Computed values

Task: estimate the ωB97X-D3(BJ) result for gaseous Cd(OH)2⁺ (doublet, cation of: dihydroxocadmium).
Answer: Hirshfeld charge q(Cd) 0.91 e, minimum Hirshfeld fragment charge q(OH) of one hydroxo ligand -0.19 e, highest Hirshfeld charge on an OH ligand 0.28 e, Cd Hirshfeld spin population 0.02, lowest Hirshfeld spin population among the hydroxide ligands 0.01 and max Hirshfeld ρ_spin (one OH ligand) 0.97

Q: What does ωB97X-D3(BJ) give for gaseous CdF⁺ (singlet, cation of: cadmium monofluoride)?
A: The Hirshfeld charge q(Cd) is 1.27 e and the Hirshfeld charge q(F) is -0.27 e.

Q: What does ωB97X-D3(BJ) give for gaseous CdMe2 (name: dimethylcadmium)?
A: The Hirshfeld charge q(Cd) is 0.51 e and the net Hirshfeld charge of each methyl (CH3) ligand is -0.25 e.